Simulation summary

When Cr2MoO9 (space group Cmmm) is calculated with PBE, the V/N is 14 Å3/atom.
When N4Sn3 (space group I-43d) is calculated with PBEsol, the V/N is 15 Å3/atom.
When a sheet of AgP2BiTe6 is calculated with PET-OMAD-S (machine-learned potential) (remark: without LO-TO splitting), the ω_max(Γ) is 376 cm^-1.
When MoReS3Te (space group P3m1) is calculated with PBE+D3(BJ), the lattice parameter along the a axis is 3.173 Å, the c is 12.66 Å, the ρ is 7.607 g/cc and the mean distance to the closest neighbouring atom is 2.453 Å.